DFT results

According to HSE, an aluminum vacancy paired with carbon at the aluminum position (VAl–CAl) in corundum (alumina) (charge -1, spin 1/2, about C1 symmetry, nucleus: Al with 6 O at 1.83 to 1.98 Å, 1.93 Å from the atom with the most spin) has a ²⁷Al quadrupolar coupling constant of 7.28 MHz, a quadrupolar asymmetry parameter η_Q of 0.45, a spin-up minus spin-down electron count in the atom's Voronoi cell of -0.005 electrons, a s contribution to the site's PAW-sphere spin magnetisation of -0.002 electrons, a local p-channel spin population (PAW-sphere projection) of -0.003 electrons and a d-projected spin magnetization within the atom's PAW sphere of -0.001 electrons. At the r2SCAN on HSE06 geometries level, an aluminum-on-nitrogen antisite (AlN) in aluminum nitride (charge -1, spin 1/2, about Cs symmetry, nucleus: Al with 3 N at 1.89 to 1.90 Å and 1 Al at 2.25 Å, 2.25 Å from the atom with the most spin) shows a ²⁷Al quadrupolar coupling constant of -7.67 MHz and a spin-up minus spin-down electron count in the atom's Voronoi cell of 0.011 electrons.